DFT results

When the point defect Si_As in wurtzite indium arsenide (Si doping level: 4.17%) is calculated with r2SCAN meta-GGA, the unit-cell edge length a is 4.306 Å, the unit-cell parameter c is 7.084 Å, the doped-site bond distance d_avg, averaged over the 4 nearest neighbours is 2.568 Å and the relative change in volume per atom is -0.205 %.
We ran optPBE-vdW on Si substituting for Cu in Sr2CuO3 in Immm (1 in 5) and found that its near-Fermi-level density of states (DOS, window half-width ≈ 0.4 eV) is 0.145 states/eV per atom.
We ran r2SCAN+rVV10 on the (110) surface of MoCu in P4/mmm (3.6 Å film) and found that its work function φ is 4.4 eV.
We ran r2SCAN-L on the (100) face of Ca2Pd6Sb (calcium palladium antimonide) in C2/m (19.0 Å thick film) and found that its near-Fermi-level density of states (DOS, window half-width ≈ 0.2 eV) is 0.469 states/eV per atom.
We ran r2SCAN meta-GGA on the (10-10) surface of NiAuIn2 in P-3m1 (3.6 Å film) and found that its work function φ is 4.1 eV.
When the point defect Pt_Fe (next to 4 Al and 4 Fe) in D03 triiron aluminide (Pt doping level: 8.33%) is calculated with r2SCAN meta-GGA, the near-Fermi-level density of states (DOS, window half-width ≈ 0.4 eV) is 0.654 states/eV per atom, the spin polarization near EF is -48.77 %, the net magnetic moment of the simulation cell (spin only) is 27.57 Bohr magnetons and the maximum site-projected spin moment is 2.735 Bohr magnetons.
When Zr4Ni8AlGaSb2 in C2/m is calculated with r2SCAN+rVV10, the formation enthalpy is -0.6 eV atom⁻¹.
We ran DFT (PBEsol) on the point defect Sn_Hf in Ti3HfCN3 in Pm-3m (1 of 4 replaced) and found that its near-Fermi-level density of states (DOS, window half-width ≈ 0.4 eV) is 0.376 states/eV per atom.
When the (001) face of intermetallic Fe4Pt3Pd2 in C2/m (7.7 Å thick film) is calculated with PBEsol+DMFT, the largest screened d-shell local moment in the paramagnetic phase is 2.992 Bohr magnetons and the maximum short-time (τ = 0) d-shell moment is 3.104 Bohr magnetons.
We ran HSEsol on the (11-20) surface of NaGdSe2 in R-3m (4.1 Å film) and found that its net spin moment is 1.8 μ_B/atom.
When Ti3Ir2Ge3 in P-62m is calculated with r2SCAN+SOC (remark: doubtful: the average over energy may be far from the value at the Fermi level itself, and can even change the other way), the near-Fermi-level density of states (DOS, window half-width ≈ 0.4 eV) is 0.582 states/eV per atom.
We ran DFT (PBEsol) on the point defect V_Te^× in NpSbTe in P4/nmm (supercell size: 24 atoms, reference: pure elements) and found that its formation energy is 3.3 eV.